Calculated properties

According to HSE06@PBE, tetragonal GeSiO4 (P-42_1m, No. 113) has a theoretical direct band gap of 4.615 eV.
According to HSE06@PBE, a (010)-oriented monoclinic HgP4 surface (P2_1/c, No. 14) (15.6 Å slab) has an electron affinity of 4.19 eV.
At the PBE+D3 level, the (0001) surface of InGaO3 (R-3) (18.8 Å film) shows an ionization potential of 6.16 eV.
At the HSE03 level, tetragonal InScLi2O4 (I-4m2, No. 119) shows a theoretical max. energy gap near E_F of 4.299 eV and a theoretical electronic gap between occupied and empty levels of 4.299 eV.
According to GGA-PBE, an arsenic substitutional on sulfur (site 1 of 4) in trigonal Zn3Cd3S4Se2 (P3m1, No. 156) (1 out of 12) has a substitutional energy of 2.32 eV.
At the TPSS level, rhombohedral Ag3LiLa2 (R-3m, No. 166) shows a density of electronic states g(E) within roughly 0.4 eV on either side of the Fermi level of 1.001 states/eV per atom.
At the SCAN level, a molybdenum substitutional on aluminum (site 3 of 3) in rhombohedral GaAl3O6 (R3, No. 146) (1 out of 12) shows a total spin magnetic moment of the cell of 3 μ_B and a maximum atom-resolved spin moment of 2.542 μ_B.
At the GGA-PBE level, a (110)-oriented zincblende SiGe surface (F-43m, No. 216) (4.0-Å-thick slab passivated with hydrogen) shows a surface formation energy with respect to the bulk and H2 molecules of 0.213 J m⁻².
At the r2SCAN+rVV10 level, a neutral Zr-on-Ti antisite in ZrTi2N3 (P-3m1) (24-atom cell) shows a density of electronic states g(E) within roughly 0.4 eV on either side of the Fermi level of 0.361 states/eV per atom.
At the GGA-PBEsol level, a (010)-oriented orthorhombic BiInAuCo surface (Pmn2_1, No. 31) (14.2 Å slab) shows an E_vac − E_F of 4.20 eV.
According to GGA-PBEsol, a (010)-oriented monoclinic K3Rb2Cl5 surface (C2/m, No. 12) (5.3 Å slab) has an avg. NN distance r_NN of 3.155 angstrom, a film thickness measured between the outermost atomic centers of 2.900 angstrom and a minimum atomic pair distance r_min of 3.121 angstrom.
According to GGA-PBE, a slab cut parallel to the (10-10) plane of platinum ditelluride (PtTe2) (around 10 angstroms thick, outermost tellurium swapped out for selenium) has an avg. NN distance r_NN of 2.628 angstrom, a height difference Δz between the highest and lowest atoms of 8.658 angstrom and a separation between a replacement atom and the closest atom in the rest of the thin film of 2.574 angstrom.